PBE gives O5Ta2 (Pmmn) (-1% uniaxial strain along [001]) an electron effective mass of 0.42 m_e.

LDA gives cubic Br6K2Sn (at 2 GPa) an electron effective mass of 0.19 m_e.

PBEsol gives ordered Hf0.5Ti0.5O2 (Pc) (on the lattice of HfZrO4) an electron effective mass of 1.69 m_e.

PBE predicts that SrAl2ZrO6 (I-42m) has an electron effective mass of 1.34 m_e.

r²SCAN+D3(BJ) gives LaO3Y (P-3m1) (+1.6% biaxial strain in the (0001) plane) an electron effective mass of 1.01 m_e.

PBEsol gives AlLa2O6Sc (C2/m) (-1.5% biaxial strain in the (100) plane) an electron effective mass of 0.87 m_e.

PBEsol predicts that LaLiMo2O8 (I-4) (remark: doubtful) has an electron effective mass of 2.28 m_e.

PBEsol gives Zn3SSeTe (P3m1) an electron effective mass of 0.10 m_e.

PBE+D3(BJ) gives BrIn2N (R3m) an electron effective mass of 0.10 m_e.

LDA+U predicts that Ge2O6Ti (C2) has an electron effective mass of 1.03 m_e.

PBE+D3(BJ) predicts that C6Si5Sn (R3) has an electron effective mass of 0.38 m_e.

PBEsol gives Al2BaHfO6 (P4/mmm) an electron effective mass of 0.53 m_e.

revPBE gives Al2LaO6Y (R32) (-0.5% biaxial strain in the (0001) plane) an electron effective mass of 1.26 m_e.

LDA predicts that Sc3Al2N5 (C2/m) has an electron effective mass of 0.31 m_e.

r²SCAN+rVV10 gives BN (Fmm2) (-1% uniaxial strain along [010]) an electron effective mass of 0.45 m_e.

PBE+D3(BJ) gives MoS2Se2W (P-6m2) an electron effective mass of 0.50 m_e.